[rev-vdW-DF2] the reaction TaCl5* + AlI2* → TaCl4* + AlClI2* on Al-terminated Al3Ta(110): Ta-Cl distance in the transition state (breaking bond) = 3.01 Å, Cl-Al distance in the transition state (forming bond) = 2.41 Å, magnitude of the transition state's imaginary frequency (rigid slab) = 31 cm-1, net Bader charge on the adsorbate in the transition state = -2.23 e, zero-point correction to the forward barrier = -0.01 eV
[rev-vdW-DF2] dissociation of adsorbed Ta(HCl)(NH)Cl3 to adsorbed Ta(NH)Cl3 and HCl on N-terminated ε-TaN(10-11) (remark: a reactant or product has no intact minimum): Ta-Cl distance in the transition state (breaking bond) = 3.33 Å, magnitude of the transition state's imaginary frequency (rigid slab) = 27 cm-1, net Bader charge on the adsorbate in the transition state = -0.93 e, zero-point correction to the forward barrier = -0.02 eV